DFT results

Q: What does HSE12s give for Al2B4N5P in R3?
A: The computed band gap is 2.92 eV.

Q: What does LC-ωPBE give for a neutral chlorine-site vacancy (v$_\text{Cl}$) in TlGeVCl$_6$ in #149 (27-atom cell) (remark: doubtful)?
A: The computed maximum gap around the Fermi energy is 5.832 eV.

Task: estimate the DFT-PBEsol result for ZnCdO$_2$ in #122.
Answer: computed E$_{LUMO}$ − E$_{HOMO}$ 0.000 eV

Task: estimate the DFT-r2SCAN result for ZrTi2N3 in P-3m1.
Answer: length of lattice vector a 3.081 Å and c-axis length 15.09 Å

Q: What does r²SCAN+rVV10 give for PdS(101) surface in #131 (15.1 Å film)?
A: The computed smallest direct gap is 0.151 eV.
In experiments on bulk PdS (P42/m), the band gap is 1.6 eV.

Task: estimate the DFT-HSE06 result for Fe$_4$Mn(0001) surface in #166 (8.0 Å film) (remark: doubtful).
Answer: vacuum work function 3.89 eV

Q: What does DFT-r2SCAN give for Mg2C in Fm-3m?
A: The length of lattice vector a is 5.422 Å.

Q: What does MACE-MPA-0 (machine-learned potential) give for the (110) surface of Ir3PtGa4 in P4/mmm (10.3 Å film)?
A: The γ$_{surf}$ is 1.15 J/m2.

Q: What does DFT (LDA) give for Zn$_2$TlRbSb$_2$(11$\bar{2}$0) surface in #164 (9.0 Å film)?
A: The computed smallest direct gap is 0.801 eV.

Task: estimate the DFT-HSE06 result for SrPd2As4 in I4/mmm.
Answer: Debye temperature Θ$_D$ from the average sound velocity 213.0 K

Task: estimate the PET-OMat-S (machine-learned potential) result for a neutral silver-site vacancy (VAg) (site 1 of 2) in AlAg$_6$Mg in #123 (32-atom cell, from the pure elements).
Answer: formation enthalpy 0.76 eV

Q: What does PBEsol+DMFT give for copper on the iron site (Cu$_\text{Fe}$) in FeMoV$_2$ in #123 (1 in 8)?
A: The largest long-lived d-shell local moment in the paramagnetic state is 0.442 μ_B and the largest instantaneous d-electron local moment is 1.855 μ_B.

Q: What does DFT-r2SCAN give for antimony on the tin site (SbSn) (site 2 of 3) in Sn$_5$Pd$_2$Mg$_4$ in #10 (1 in 15) (remark: doubtful: the cells may differ in a second way, such as a distortion that only some of them made, so their differences needn't come from the stated change)?
A: The mean distance between the dopant and its 12 nearest neighbours is 3.231 Å.

Task: estimate the vdW-DF3-opt2 result for the (100) surface of Ta3W3Mo2 in Immm (8.0 Å film).
Answer: vacuum work function 4.33 eV

Task: estimate the DFT-r2SCAN result for Y$_4$TeSe$_2$ in #166.
Answer: length of lattice vector a 4.061 Å and c-axis length 40.35 Å

Q: What does DFT-PBEsol give for cadmium on the titanium site (CdTi) in Pd$_3$Ti$_2$ in #12 (1 in 12)?
A: The density of states N(E) averaged over approximately E$_F$ ± 0.4 eV is 0.816 states/eV per atom.